| crystal | system | theory | remark | quadrupole coupling C_Q of ⁶⁷Zn [MHz] |
|---|---|---|---|---|
| amorphous InGaZnO₄ generated with a cooling rate of 3 K/ps | Zn atom (bonded to 4 O; 3.41 Å from the defect) at interstitial H (charge -1; as a hydroxyl; nearest metals Ga at 2.4 Å, In at 2.6 Å, Ga at 2.7 Å, Ga at 2.9 Å and Zn at 3.1 Å) | HSE06 on r2SCAN geometries | such values missed their lab check; a learned potential made the glass; metals trap two of the electrons, and in HSE06 such forms are almost never as stable as charge +1 | -22.9 |